PBEsol run on AgCu3 [P4/nmm] finished: atomic volume = 13 Å3/atom
LDA run on SrTaNO2 [Ima2], (001) biaxial strain, ε = -4.5% finished: calculated electronic band gap = 0.8 eV [observed: unstrained SrTaNO2 (perovskite, I4/mcm): optical gap = 2.1 eV (powder, 298 K, diffuse reflectance onset)]
r2SCAN run on barium aluminum niobate [Fm-3m] finished: formation energy = -3.3 eV/atom
EAM (force field) run on Pd8Ni3Pt [P1], -1.6% strain applied along the [100] axis finished: atomic volume = 14 Å3/atom
r2SCAN run on Li2HgSiS2Se2 [Ama2] finished: ΔE vs. Fmm2 order = 14.25 meV/atom
LDA run on AgSe2O5 [C2/c] (remark: doubtful: it includes the strain energy of another functional's geometry) finished: formation energy = -0.6 eV/atom
AM05 run on Nb2TaC2 [C2/c] finished: near-Fermi-level density of states (DOS, window half-width ≈ 0.2 eV) = 0.380 states/eV per atom
GW (G₀W₀@HSE06) run on Mo3S4Se2 [Cm], at p = 6 GPa finished: calculated minimum direct band gap = 1.486 eV
r2SCAN run on Sr5Se2S2Te [Immm] finished: atomic volume = 31 Å3/atom
r2SCAN+D3(BJ) run on C12H8N2Te4 [P-1], (001) biaxial strain, ε = -1% finished: atomic volume = 13 Å3/atom
PBEsol run on Ba2GaTaO6 [Fm-3m] finished: formation energy = -2.9 eV/atom
PBEsol run on InGa3P4 [P-4m2] finished: formation energy = -0.3 eV/atom
HSE06+D3 run on CdPbO2 [Pmm2], at p = 8 GPa finished: mass density = 10.06 g/cm³, ⟨dNN⟩ = 2.238 Å, mean bond length between the Pb site and its 4 nearest neighbours = 2.364 Å
LDA run on MnAg2Sn [Fm-3m] finished: near-Fermi-level density of states (DOS, window half-width ≈ 0.2 eV) = 0.376 states/eV per atom, mean Fermi velocity ⟨vF⟩ = 6.455 10⁵ m/s, electron spin polarization in an energy window around EF = -36.03 %, highest spin moment of any atom = 3.598 μ_B
PBEsol+DMFT run on TaFe2B4 [Immm] finished: largest local d moment surviving at long times in the paramagnet = 0.712 μ_B, maximum instantaneous local moment of a d shell = 1.824 μ_B, mass enhancement m*/m = 2.016
LDA run on Ga7AlS8 [P3m1], (0001) biaxial strain, ε = +2% finished: hole conductivity effective mass (directional harmonic mean) = 0.559 m0
WC run on Au3Cu3Ga2 [Pmmm] finished: near-Fermi-level density of states (DOS, window half-width ≈ 0.2 eV) = 0.291 states/eV per atom
rev-vdW-DF2 run on C20H8N2S4 [P2_1], at p = 1.5 GPa (remark: doubtful) finished: hole conductivity effective mass (directional harmonic mean) = 6.847 m0
PBEsol run on V3Mn4Si [R-3m] finished: atomic volume = 11 Å3/atom
MACE-MPA-0 (machine-learned potential) run on Ta3WSi2C6 [P3m1] finished: atomic volume = 13 Å3/atom
optB88-vdW run on LiVOsSn [F-43m] finished: formation energy = -0.2 eV/atom
DD-r2SCANH+SOC run on Cs2KHS2O8 [C2/m], on the lattice of Cs2KHSe2O8 finished: calculated electronic band gap = 9.7 eV
PBEsol+DMFT run on Cd2MnPN4 [Amm2], fixed Zn2MnPN4 cell finished: largest local d moment surviving at long times in the paramagnet = 3.754 μ_B, maximum instantaneous local moment of a d shell = 3.876 μ_B
HSE06 run on GaBNP [C2/m] finished: electron effective mass = 0.43 m0
PBEsol run on MgCdZn2Te4 [Amm2] finished: hole conductivity effective mass (directional harmonic mean) = 0.216 m0
PBEsol run on V2MnSn5Si [C2], (001) biaxial strain, ε = +3.6% (remark: doubtful) finished: atomic volume = 19 Å3/atom
PET-MAD-S 1.6 (machine-learned potential) run on WMo2Ni2 [I4mm], -2.4% [001] uniaxial strain, lateral dimensions fixed finished: strain energy per atom = 11.45 meV/atom, uniaxial stress (tension positive) = -11.47 GPa
BLYP run on PtIrNi2Al4 [Pmm2] finished: near-Fermi-level density of states (DOS, window half-width ≈ 0.2 eV) = 0.383 states/eV per atom
BEEF-vdW run on Ba6Ni5O15 [R32], at p = 6 GPa (remark: doubtful: the gap is so narrow that the bands may be crossed or inverted) finished: calculated electronic band gap = 0.1 eV
rev-vdW-DF2 run on ZrTi3Se12 [Cm] finished: near-Fermi-level density of states (DOS, window half-width ≈ 0.4 eV) = 0.238 states/eV per atom
PBEsol run on Ce2CN2O2 [P-3m1] finished: magnetization M = 0.3 μB/atom
LDA run on NbAu2 [P6/mmm], (11-20) biaxial strain, ε = -1.5% finished: near-Fermi-level density of states (DOS, window half-width ≈ 0.2 eV) = 0.326 states/eV per atom